Simulation summary

PBEsol run on La3Ru2Sn7 (P2/m, #10), neutral antisite Sn on the Ru sublattice (SnRu), 24-atom supercell, elemental reference states finished: formation energy = 1.29 eV
PET-OMat-S (machine-learned potential) run on C2Sn5Pb (Pmm2, #25) finished: bulk modulus = 49 GPa
PET-OMat-S (machine-learned potential) run on Sc3ZnAl2 (P4/mmm, #123) finished: volume = 19.2 Å³ per atom
PBEsol run on HfTiSi (P31m), V substituting for Ti, 1 in 9 finished: density of states within about 0.4 eV of the Fermi level = 0.609 states/eV per atom
SevenNet-l3i5 (machine-learned potential) run on IrNiCu2 (P4mm, #99), (110) face, 7.4-Å-thick slab finished: surface energy = 1.88 J/m²
r2SCAN+rVV10 run on HfZr3Ti4N4 (Pm), neutral N vacancy (next to 4 Ti and 2 Zr), 24-atom cell finished: density of states within about 0.4 eV of the Fermi level = 0.571 states/eV per atom
r2SCAN+SOC run on Sc2W2C3 (P-1, #2) finished: density of states within about 0.4 eV of the Fermi level = 0.327 states/eV per atom
r2SCAN+SOC run on HfZr2Ti2N5 (I4mm, #107) finished: density of states within about 0.4 eV of the Fermi level = 0.399 states/eV per atom
WC run on Li4Sr3Si2N6 (C2/m, #12), neutral interstitial Cu (Cu_i), 45-atom supercell, elemental reference states (remark: doubtful: it includes the strain energy of another functional's geometry) finished: formation energy = 4.18 eV
PET-OMat-S (machine-learned potential) run on Mg4Ru2AlIn (C2/m) finished: bulk modulus = 80 GPa
r2SCAN+D3(BJ) run on TaWS3Se (Pm), Sb substituting for S (site 6 of 6), 1 in 12 (remark: doubtful: the cells may differ in a second way, such as a distortion that only some of them made, so their differences needn't come from the stated change) finished: density of states within about 0.4 eV of the Fermi level = 0.419 states/eV per atom
r²SCAN run on trilithium tantalate (Li3TaO4) (P2/c, #13), N dopant on an O site (NO) (5-fold site), 1 in every 16 substituted (remark: doubtful) finished: net spin moment of the cell = 1 μB
PBEsol run on Ni6V6O19Cl2 (P1, #1), two solute atoms far from each other (remark: doubtful: the cells may differ in a second way, such as a distortion that only some of them made, so their differences needn't come from the stated change) finished: interaction energy of the pair (negative for attraction) = -0.191 eV
HSE06 run on Ni6Cu5Al (Immm, #71), (001) face, 10.7-Å-thick slab (remark: doubtful: it includes the strain energy of another functional's geometry) finished: surface energy = 1.82 J/m²
AM05 run on RuPt2Ni2Al5 (P4mm, #99), Sn dopant on an Al site (SnAl) (site 2 of 5), doped with 10% tin finished: density of states within about 0.4 eV of the Fermi level = 0.396 states/eV per atom
HSE06 run on Hf4ZrFe5 (P4/mmm) (remark: doubtful: it includes the strain energy of another functional's geometry) finished: formation energy = 0.09 eV per atom
HSEsol run on LaRhNiSnAs (P4/nmm, #129), (100) face, 4.3-Å-thick slab (remark: doubtful: it includes the strain energy of another functional's geometry) finished: surface energy = 1.21 J/m²
LDA run on In3GaAl2P6 (Pm, #6), neutral vacant Al site (VAl) (site 2 of 2), 24-atom supercell, elemental reference states (remark: doubtful: it includes the strain energy of another functional's geometry) finished: formation energy = 4.97 eV
r²SCAN run on Cr3Ge (Pm-3n), Pb substituting for Ge, 1 in 8 finished: substitution energy = 3.44 eV
PBEsol run on ordered Ga0.25Al0.75N (P-4m2, #115), neutral vacant Al site (VAl) (site 2 of 2), 32-atom supercell, elemental reference states finished: formation energy = 8.45 eV
r2SCAN+D3(BJ)-ATM run on alpha-ditantalum carbide, Cl dopant on a C site (ClC), doped with 25% chlorine finished: density of states within about 0.4 eV of the Fermi level = 0.449 states/eV per atom
r2SCAN+SOC run on Zr4TiC5 (I4/mmm), (001) surface, 11.5 Å film finished: work function = 4.08 eV
HSE06 run on Ru3PtPd2Si3 (Pm, #6), Ag dopant on a Pt site (AgPt), 1 in every 4 substituted (remark: doubtful: it includes the strain energy of another functional's geometry) finished: substitution energy = 2.06 eV
vdW-DF3-opt2 run on Cu3AsS4 (P-43m) finished: density of states within about 0.4 eV of the Fermi level = 0.376 states/eV per atom